DFT results

At the DFT-LDA level, a nanosheet of rhombohedral Ag₂RhCl₆ (R3̄) (1 layer) (remark: doubtful: it includes the strain energy of another functional's geometry) shows a formation energy of -0.63 eV per atom.
At the r²SCAN+rVV10 level, La<sub>3</sub>Ni<sub>3</sub>Ge<sub>2</sub> (Cmcm) shows a formation energy of -0.57 eV per atom.
At the DFT (r2SCAN) level, W4Mo2C3 (Cm) shows a formation energy of -0.08 eV per atom.
At the r²SCAN+D4 level, AsSb<sub>2</sub>P<sub>3</sub> (Cm) (remark: doubtful: it includes the strain energy of another functional's geometry) shows a formation energy of 0.10 eV per atom.
According to DFT (PBEsol), PdAg2F5 (C2/c) has a formation energy of -1.10 eV per atom.
At the mBEEF level, RbTlIn2Cl4 (P2/m) shows a formation energy of -1.31 eV per atom.
According to optPBE-vdW, Ti<sub>2</sub>TaZn<sub>6</sub> (P6/mmm) (remark: doubtful: it includes the strain energy of another functional's geometry) has a formation energy of -0.09 eV per atom.
At the BEEF-vdW level, Sb<sub>2</sub>CrS<sub>6</sub> (C2/m) (remark: doubtful: it includes the strain energy of another functional's geometry) shows a formation energy of -0.34 eV per atom.